Computed values

We ran HSE06 hybrid DFT on a pair made of the Cu interstitial and a Hf substitutional on Si in quartz (SiO2) in P3221, no. 154 (charge +2, spin 1/2, about C1 symmetry, nucleus: O with 1 Si at 1.65 Å, 1 Hf at 2.00 Å and 1 Cu at 2.08 Å, 2.08 Å from the atom with the most spin) and found that its ¹⁷O isotropic hyperfine coupling constant is -33.3 MHz, its anisotropic ¹⁷O hyperfine coupling constant b (A∥ = a + 2b) is -10.4 MHz, its ¹⁷O quadrupolar coupling constant C_Q is 3.63 MHz, its asymmetry parameter η is 0.73, its site spin magnetisation (Voronoi-cell integration) is 0.054 electrons and its atomic s spin population ρ_s (PAW sphere) is 0.004 electrons.

We ran PBEsol + non-self-consistent spin-orbit coupling on rescaled r2SCAN geometries on PtAl2 in Fm-3m, no. 225 (remark: not checked against measurements) and found that its area-normalised bulk conductance in the ballistic limit ([001] direction, 300 K) is 0.869 ×10¹⁵ S/m².

We ran HSE06 on r2SCAN geometries on an H atom (of a hydroxyl; nearest O at 0.974 and 2.35 Å; its O has Ga at 1.95 Å (which has 5 O), Ga at 1.99 Å (5 O)) at interstitial H (charge +1; as a hydroxyl; nearest metals Ga at 2.5 Å, Ga at 2.5 Å, Ga at 3.3 Å, Zn at 3.4 Å and Ga at 3.5 Å) in amorphous In-Ga-Zn oxide (In:Ga:Zn = 1:3:2) (remark: such values missed their lab check, which had only other elements; a learned potential made the glass) and found that its ²H quadrupole coupling constant C_Q is 0.275 MHz and its electric field gradient asymmetry parameter is 0.10.

When an O atom (bonded to 3 In and 1 Ga; 2.96 Å from the defect) at interstitial H (charge -1; as a hydroxyl; nearest metals Ga at 2.7 Å, Ga at 2.7 Å, In at 2.8 Å, In at 2.8 Å and Ga at 3.2 Å) in amorphous In-Ga oxide (In:Ga = 3:1) is calculated with r2SCAN meta-GGA (remark: such values missed their lab check; a learned potential made the glass; metals trap two of the electrons, and in HSE06 such forms are almost never as stable as charge +1; includes a lasting rearrangement of the glass; the sign means little, as η is near 1), the ¹⁷O quadrupole coupling constant (C_Q) is -2.00 MHz and the electric field gradient asymmetry parameter is 0.95.

We ran HSE06 hybrid DFT on a regular Ge-Ge bond near the nitrided GeO2/Ge(001) interface (1.1 Å into the Ge from interface 2) (remark: one site in one model; one charge is only metastable; this method missed its lab check) and found that its thermodynamic charge-state transition energy (+2/0) from the top of the germanium valence band is -0.58 eV.

When an O atom (neighbours Ga at 1.86 Å (which has 4 O), Zn at 2.01 Å (3 O), Zn at 2.04 Å (4 O), In at 2.56 Å (6 O); 2.45 Å from the defect) at an O vacancy (charge +2; the missing O was bonded to 2 Ga and 2 Zn; nearest metals Zn at 2.1 Å, Ga at 2.3 Å, Ga at 2.4 Å, Zn at 2.4 Å and Ga at 2.9 Å) in low-density amorphous structure of InGaZnO4 at 5.53 grams per cubic centimetre (1 eV broadening, energy scale calibrated to ZnO's measured peak) is calculated with LAK with a full core hole on r2SCAN geometries (remark: not checked against measurements; a learned potential made the glass), the O K-edge absorption intensity at the top of peak 1 of 2 (as a cross section) is 1.03 Mb and the O K-edge XAS intensity at the top of peak 2 of 2 (as a cross section) is 0.63 Mb.

We ran r2SCAN ΔSCF on r2SCAN+rVV10 geometries on a surface Al atom (bonded to F and 3 N, and to N of the adsorbate; 1.2 Å below the adsorbate-free surface's top heavy atom) beside intact adsorbed Hf(NMe2)4 on AlN(10-10), with one F on each top Al and one H on each top N (coverage 1.08 per nm²) (remark: its lab check passed, but had no case like this) and found that its Al 2p3/2 BE shift from the substrate signal is 0.76 eV, its ΔBE_initial(Al 2p3/2) vs. substrate peak is 0.68 eV and its Al 2p3/2 final-state shift vs. the substrate line is 0.08 eV.

We ran r2SCAN ΔSCF on HSE06 geometries on an O atom (bonded to 1 H at 0.98 Å and 2 Ga at 1.86 to 1.90 Å; bonded to the added H; 4.2 Å into the amorphous InGaZnO4 from the interface) at a Ga vacancy with added 2 H (charge +2; spin moment 1 μB; 2.3 Å into the amorphous InGaZnO4 from the interface) in a stack of a-HfO2/a-InGaZnO4 stack (remark: atoms' shifts narrowly missed their lab check; one small model of the interface; the mean of any spin-split line; includes a wider rearrangement of the stack; atoms move off their sites) and found that its O 1s XPS peak shift toward higher binding energy from the average position inside the amorphous InGaZnO4 before the defect is introduced is 2.06 eV.

We ran r2SCAN+rVV10 on rev-vdW-DF2 geometries on an ordered monolayer of the carboxylic acid C12H22O2 (R-COOH → RCOO* + H*, R = undec-10-enyl, H* on a surface anion) on adsorbate-free monoclinic WO3(001) surface (1.84 molecules per nm², 1 per cell) (remark: this kind of calculation missed its lab check; such changes were mostly too negative; protons moved, so the layer isn't quite the equation's product) and found that its work function change upon coating (vacuum level shift, no band bending) is -1.28 eV.

We ran r2SCAN+rVV10 on the reaction O-H* + GaMe3 → O-GaMe2* + CH4 (first ligand exchange) on hydroxylated HfO2(-111) of the monoclinic phase, with 2.3 terminal and 2.3 bridging OH groups per nm² (1.31 nm² cell) (remark: other bonds change too) and found that its ΔE_ZPE for the forward barrier from the adsorbed state is -0.12 eV, its ΔZPE‡ relative to the separated reactants is -0.05 eV and its ZPE(separated products) − ZPE(separated reactants) is -0.01 eV.

We ran DFT (PBEsol) on an uncharged 180° DW in SnS-type PbGeTe2 monolayer (top sublayer Ge/Te, bottom sublayer Pb/Te) (started on a row with an upper metal, two walls per 10 cells) (remark: not checked against measurements; the wall may be at a saddle, and functionals differ widely) and found that its wall line energy γ_DW (negative values indicate a preference for stripes) is 27.88 meV/Å, its wall width (steepest-slope definition, between rows) is 8.0 Å and its ratio of the peak polar displacement between domain walls to that of the monodomain layer is 0.98.

We ran r2SCAN+rVV10 on a shorted capacitor of polar (Pca21) HfO2 (001) between Ti-ended TiN(111) electrodes (8 cation planes thick, rock-salt TiN strained to fit the film, abrupt single-domain model, polarization counted from cubic fluorite, with 1/2 O added for each outermost cation at its top interface, polarized away from the top interface, planes counted from the interface that the polarization points away from) (remark: not checked against measurements) and found that its average atoms-in-molecules (AIM) charge per cation in cation layer 1 is 2.51 e, its average atoms-in-molecules (AIM) charge per cation in cation layer 2 is 2.65 e, its average atoms-in-molecules (AIM) charge per cation in cation layer 3 is 2.65 e, its average atoms-in-molecules (AIM) charge per cation in cation layer 4 is 2.65 e, its average atoms-in-molecules (AIM) charge per cation in cation layer 5 is 2.65 e and its average atoms-in-molecules (AIM) charge per cation in cation layer 6 is 2.65 e.

When the reaction CHCHCCHC* → CHCHCCC* + H* on Co/Si-terminated CoSi2(110) is calculated with RPBE//rev-vdW-DF2 (remark: not checked against measurements), the reaction energy for separately adsorbed reactants and products is 0.56 eV.

We ran B3LYP-D4/C-PCM on the fourth intermediate in the aqueous cleavage of the Si-N bond of Si(NH2)2F-NHSiH3 (a cluster model of silicon nitride) by HF2⁻ (6 further explicit waters, etchant at 1 mol/L, associative path; at this point: adduct) and found that its Si(central)–N(leaving) bond length is 2.013 Å, its interatomic distance between Si and O in the new bond is 1.757 Å and its entering group–reaction centre–leaving group bond angle is 88 °.

When an O atom (bonded to 4 Zn; 3.72 Å from the defect) at an O vacancy holding two H (charge +2; as one H on metal and a hydroxyl; the missing O was bonded to 2 Ga and 1 Zn; nearest metals Ga at 1.8 Å, Ga at 1.9 Å, Zn at 2.6 Å, Zn at 3.2 Å and Ga at 3.4 Å) in amorphous InGaZnO_x (In/Ga/Zn molar ratio 1/3/6) is calculated with LAK on r2SCAN geometries (remark: such values missed their lab check; a learned potential made the glass), the ¹⁷O quadrupole coupling constant (C_Q) is 1.32 MHz.

We ran optB88-vdW//rev-vdW-DF2 on CH3OH* dissociation to CH2OH* + H* on CO/Mo(321) with 9.0 CO species/nm² (1.11 nm² cell) (remark: the same calculation in rev-vdW-DF2 missed its lab check on clean surfaces' barriers; the layer has a lower arrangement that the search missed; the search may have missed a lower arrangement of the layer) and found that its barrier height from the adsorbed reactant to the transition state is 1.48 eV and its transition-state energy relative to that on the clean surface, both referenced to the gas phase is 0.55 eV.